Fr₂FeS₂ (Ibam) / r2SCAN+rVV10 shifted to the HSE06 gap / computed excess of the optical onset over the energy gap: 0.43 eV / photon energy hν at the 10 per micron onset of direct absorption: 2.78 eV / α_dir(589 nm): 0.00 per μm / ideal solar cell efficiency η (thickness L = 0.5 μm, direct absorption): 7.3 %
CaPuBr6 (R-3) / r2SCAN+rVV10 shifted to the HSE06 gap / computed excess of the optical onset over the energy gap: 0.05 eV / photon energy hν at the 10 per micron onset of direct absorption: 2.64 eV / α_dir(589 nm): 2.1 per μm / ideal solar cell efficiency η (thickness L = 0.5 μm, direct absorption): 20.2 %
Rb2VI4Cl2 (C2/m) / r2SCAN+U+rVV10 shifted to the HSE06 gap / computed excess of the optical onset over the energy gap: 0.39 eV / photon energy hν at the 10 per micron onset of direct absorption: 1.80 eV / ideal solar cell efficiency η (thickness L = 0.5 μm, direct absorption): 23.4 %
wurtzite-stannite Cu₂MnSiSe₄ / r2SCAN shifted to the HSE06 gap / computed excess of the optical onset over the energy gap: 0.12 eV / photon energy hν at the 10 per micron onset of direct absorption: 2.92 eV / α_dir(589 nm): 0.17 per μm / ideal solar cell efficiency η (thickness L = 0.5 μm, direct absorption): 17.8 %